At the r²SCAN+rVV10 level, Mg$_{3}$In$_{4}$Bi$_{5}$ in #12 shows a n(In 5s) per atom summed over filled states of 1.5, a normalized first moment of the occupied In 5s projected density of states about E$_{F}$ of -4.70 eV, a n(In 5p) per atom summed over filled states of 1.7, a n(Bi 6s) per atom summed over filled states of 1.8, a normalized first moment of the occupied Bi 6s projected density of states about E$_{F}$ of -10.90 eV and a n(Bi 6p) per atom summed over filled states of 3.6.

According to r²SCAN+rVV10, CdCN$_{3}$H$_{6}$I$_{3}$ in #9 has a n(H 1s) per atom summed over filled states of 0.5, a DOS-weighted average of E − E$_{VBM}$ over occupied H 1s states of -8.27 eV, a n(I 5p) per atom summed over filled states of 5.6 and a DOS-weighted average of E − E$_{VBM}$ over occupied I 5p states of -1.05 eV.

At the DFT-r2SCAN level, Ba$_{4}$Hf$_{3}$O$_{10}$ in #139 shows a n(Ba 5p) per atom summed over filled states of 5.9, a DOS-weighted average of E − E$_{VBM}$ over occupied Ba 5p states of -10.58 eV, a n(Hf 5d) per atom summed over filled states of 1.8, a DOS-weighted average of E − E$_{VBM}$ over occupied Hf 5d states of -2.65 eV, a n(O 2p) per atom summed over filled states of 5.1 and a DOS-weighted average of E − E$_{VBM}$ over occupied O 2p states of -1.57 eV.

At the DFT-r2SCAN level, In5Ga4Sn in Cm shows a n(In 5s) per atom summed over filled states of 1.2, a normalized first moment of the occupied In 5s projected density of states about E$_{F}$ of -4.95 eV, a n(In 5p) per atom summed over filled states of 1.7, a normalized first moment of the occupied In 5p projected density of states about E$_{F}$ of -3.73 eV, a n(Ga 4s) per atom summed over filled states of 1.2 and a normalized first moment of the occupied Ga 4s projected density of states about E$_{F}$ of -5.68 eV.

According to DFT-r2SCAN, Ba8Ag2P in C2/m has a n(Ba 5p) per atom summed over filled states of 6.0, a normalized first moment of the occupied Ba 5p projected density of states about E$_{F}$ of -14.61 eV, a n(Ag 4d) per atom summed over filled states of 9.9, a normalized first moment of the occupied Ag 4d projected density of states about E$_{F}$ of -4.91 eV, a n(P 3p) per atom summed over filled states of 5.0 and a normalized first moment of the occupied P 3p projected density of states about E$_{F}$ of -1.99 eV.

At the DFT-r2SCAN level, MgRh$_{4}$Ir$_{3}$ in #12 shows a n(Rh 4d) per atom summed over filled states of 8.2, a normalized first moment of the occupied Rh 4d projected density of states about E$_{F}$ of -3.00 eV, a n(Ir 5d) per atom summed over filled states of 7.9 and a normalized first moment of the occupied Ir 5d projected density of states about E$_{F}$ of -3.45 eV.

At the DFT-r2SCAN level, Ba$_{2}$GdCu$_{5}$S$_{6}$ in #12 shows a n(Ba 5p) per atom summed over filled states of 6.0, a DOS-weighted average of E − E$_{VBM}$ over occupied Ba 5p states of -13.25 eV, a n(Gd 5d) per atom summed over filled states of 2.0, a n(Gd 4f) per atom summed over filled states of 7.1, a DOS-weighted average of E − E$_{VBM}$ over occupied Gd 4f states of -5.09 eV and a n(Cu 3d) per atom summed over filled states of 9.8.

According to DFT-r2SCAN, Rb$_{3}$Mn$_{2}$H$_{9}$ in #167 has a n(Rb 4p) per atom summed over filled states of 6.0, a DOS-weighted average of E − E$_{VBM}$ over occupied Rb 4p states of -11.10 eV, a n(Mn 3d) per atom summed over filled states of 5.4, a DOS-weighted average of E − E$_{VBM}$ over occupied Mn 3d states of -2.93 eV, a n(H 1s) per atom summed over filled states of 1.4 and a DOS-weighted average of E − E$_{VBM}$ over occupied H 1s states of -3.01 eV.